Calculated properties

At the rev-vdW-DF2 level, ReNbS4 (P-6m2, No. 187) shows a cell parameter a of 3.283 angstrom, a c-axis length of 11.80 angstrom, a ρ_calc of 6.140 g/cm³ and an average nearest-neighbor distance of 2.436 angstrom.

According to PBE+U, Cr2RbCs2F9 (P6_3/mmc, No. 194) has a cell parameter a of 6.274 angstrom and a c-axis length of 15.61 angstrom.

According to PBEsol, ordered Ta0.5Nb0.5N (P321, No. 150) (ε_[1-100] = -0.75%, uniaxial) has a cell parameter a of 5.160 angstrom, a c-axis length of 5.796 angstrom, a ρ_calc of 11.19 g/cm³, an average nearest-neighbor distance of 2.071 angstrom, a minimum first-shell distance around Nb of 2.036 angstrom and a largest Nb–ligand distance in the first coordination shell of 2.160 angstrom.

According to PBEsol, ordered Hg0.5Zn0.5S (P3m1, No. 156) (-1% isotropic strain within the (11-20) plane) has a cell parameter a of 3.930 angstrom, a c-axis length of 6.513 angstrom, a ρ_calc of 6.228 g/cm³, an average nearest-neighbor distance of 2.368 angstrom, a minimum first-shell distance around Zn of 2.303 angstrom and a largest Zn–ligand distance in the first coordination shell of 2.381 angstrom.

At the PBE+U level, FeCrAg2O4 (C2, No. 5) shows a cell parameter a of 12.61 angstrom, a unit-cell edge length b of 9.192 angstrom, a c-axis length of 5.314 angstrom and a conventional unit-cell parameter β of 98.00 deg.

At the PBE level, Ti2ZrN3 (P-3m1, No. 164) shows a cell parameter a of 3.094 angstrom, a c-axis length of 7.566 angstrom, a ρ_calc of 6.064 g/cm³ and an average nearest-neighbor distance of 2.170 angstrom.

At the PBE+D3(BJ) level, antimony telluroiodide (P2_1/c, No. 14) (remark: doubtful) shows a cell parameter a of 7.334 angstrom.

According to r²SCAN, Ba2RuSnO6 (Fm-3m) (at 6 GPa) has a cell parameter a of 8.070 angstrom, a ρ_calc of 7.462 g/cm³, an average nearest-neighbor distance of 2.172 angstrom and a mean distance between the ruthenium site and the 6 closest atoms of 1.996 angstrom.

At the PBEsol level, WTaSi4 (Cmmm, No. 65) (ε_[001] = -1.5%, uniaxial) shows a cell parameter a of 4.570 angstrom, a unit-cell edge length b of 7.994 angstrom, a c-axis length of 4.500 angstrom, a ρ_calc of 9.640 g/cm³, an average nearest-neighbor distance of 2.613 angstrom and a minimum first-shell distance around Si of 2.611 angstrom.

Experiment gives unstrained VKRb2F6 (elpasolite, Fm-3m) a = 8.855 Å (powder diffraction) and a density of 3.59 g/cm³ (powder). At the PBEsol level, elpasolite VKRb2F6 (ε_[111] = -3.6%, uniaxial) shows a cell parameter a of 8.827 angstrom, a ρ_calc of 3.627 g/cm³, an average nearest-neighbor distance of 2.202 angstrom, a minimum first-shell distance around Rb of 3.003 angstrom, a largest Rb–ligand distance in the first coordination shell of 3.186 angstrom and a ⟨ε⊥⟩ of 1.459 %.

At the PBE level, In4V3Hf2 (P6_3/mcm, No. 193) shows a cell parameter a of 8.389 angstrom and a c-axis length of 5.857 angstrom.

At the PBEsol level, RuHfSn2O6 (P4/mmm, No. 123) (16 GPa) shows a cell parameter a of 3.902 angstrom, a c-axis length of 7.835 angstrom, a ρ_calc of 8.532 g/cm³, an average nearest-neighbor distance of 2.095 angstrom, a minimum first-shell distance around Ru of 1.912 angstrom and a largest Ru–ligand distance in the first coordination shell of 1.951 angstrom.

At the r²SCAN level, YLuAl2O6 (P-3m1) (+1.2% uniaxial strain along [0001]) shows a cell parameter a of 3.398 angstrom, a c-axis length of 11.57 angstrom, a ρ_calc of 5.937 g/cm³, an average nearest-neighbor distance of 1.934 angstrom, a minimum first-shell distance around Al of 1.824 angstrom and a largest Al–ligand distance in the first coordination shell of 1.962 angstrom.

At the PBE level, MoW2O9 (Cmmm, No. 65) shows a cell parameter a of 7.460 angstrom, a unit-cell edge length b of 12.89 angstrom, a c-axis length of 3.829 angstrom, a ρ_calc of 5.480 g/cm³ and an average nearest-neighbor distance of 1.915 angstrom.

According to PBEsol, RuZrSr3O7 (I4mm, No. 107) has a cell parameter a of 4.015 angstrom, a c-axis length of 20.56 angstrom, a ρ_calc of 5.684 g/cm³ and an average nearest-neighbor distance of 2.135 angstrom.

In the lab, Nb3Ge (Pm-3n) shows a = 5.17 Å (A15, prepared from the melt, probably Ge-deficient) and a density of 8.47 g/cm³ (β-W type, X-ray density). According to PBE, A15 niobium-germanium has a cell parameter a of 5.163 angstrom, a ρ_calc of 8.478 g/cm³ and an average nearest-neighbor distance of 2.658 angstrom.

At the PBE level, Mn4Tb3Ge2Si2 (Immm, No. 71) shows a cell parameter a of 3.870 angstrom, a unit-cell edge length b of 4.069 angstrom and a c-axis length of 25.73 angstrom.

At the PBEsol level, ordered CdSe0.5Te0.5 (P-4m2, No. 115) (-2.4% isotropic strain within the (001) plane) shows a cell parameter a of 4.351 angstrom, a c-axis length of 6.477 angstrom, a ρ_calc of 5.841 g/cm³, an average nearest-neighbor distance of 2.681 angstrom, a minimum first-shell distance around Se of 2.649 angstrom and a largest Se–ligand distance in the first coordination shell of 2.649 angstrom.

At the LDA level, Cu2OSe (C2) shows a cell parameter a of 4.447 angstrom, a unit-cell edge length b of 4.427 angstrom, a c-axis length of 5.757 angstrom, a ρ_calc of 6.515 g/cm³, an average nearest-neighbor distance of 2.036 angstrom and a conventional unit-cell parameter β of 92.80 deg.

According to PBEsol, Ag3Li (P6_3/mmc, No. 194) (+3% isotropic strain within the (0001) plane) has a cell parameter a of 5.802 angstrom, a c-axis length of 4.543 angstrom, a ρ_calc of 8.289 g/cm³, an average nearest-neighbor distance of 2.811 angstrom, a minimum first-shell distance around Li of 2.811 angstrom and a largest Li–ligand distance in the first coordination shell of 2.901 angstrom.

According to PBEsol, ordered In0.5Al0.5As0.5Sb0.5 (Pmm2, No. 25) (ε_[001] = +2.4%, uniaxial) has a cell parameter a of 4.266 angstrom, a unit-cell edge length b of 4.307 angstrom, a c-axis length of 6.253 angstrom, a ρ_calc of 4.892 g/cm³, an average nearest-neighbor distance of 2.590 angstrom and a minimum first-shell distance around In of 2.660 angstrom.

At the PBE level, ordered Cd0.5Zn0.5S0.5Se0.5 (Pmm2, No. 25) (-1% isotropic strain within the (010) plane) shows a cell parameter a of 4.034 angstrom, a unit-cell edge length b of 4.159 angstrom, a c-axis length of 5.827 angstrom, a ρ_calc of 4.906 g/cm³, an average nearest-neighbor distance of 2.453 angstrom and a minimum first-shell distance around Se of 2.482 angstrom.

According to PBE, FeMn2Ge (Ama2, No. 40) (ε_[001] = -4.5%, uniaxial) has a cell parameter a of 4.190 angstrom, a unit-cell edge length b of 9.095 angstrom, a c-axis length of 4.902 angstrom, a ρ_calc of 8.474 g/cm³, an average nearest-neighbor distance of 2.407 angstrom and a minimum first-shell distance around Mn of 2.366 angstrom.

At the rev-vdW-DF2 level, MoSbI (P-6m2) (at 1.5 GPa) shows a cell parameter a of 3.408 angstrom, a c-axis length of 14.05 angstrom, a ρ_calc of 8.100 g/cm³, an average nearest-neighbor distance of 2.782 angstrom and a mean distance between the antimony site and the 3 closest atoms of 2.765 angstrom.